Computed values

r2SCAN on r2SCAN+rVV10 geometries predicts that an N atom (in C8H24N4Ta; bonded to 2 C and Ta; accepting an H bond from N; one of 4 alike) of the adsorbed product of the step N-H* + Ta(NMe2)5 → N-Ta(NMe2)4* + HNMe2 on (0001) face of beta-Si3N4 bearing 6.0 NH2 and 6.0 NH species per square nanometre (coverage 0.67 × 10¹⁴ cm⁻²) (remark: the product may have lower forms) has a Bader charge of N (ground state) of -1.25 e, a Bader charge of N (with the core hole, counting its charge) of -1.18 e, an adsorbate's gain of Bader electrons with the core hole (which overstates the charge transfer) of 0.14 and a range of the initial-state N 1s shifts over the like atoms (highest less lowest) of 0.26 eV.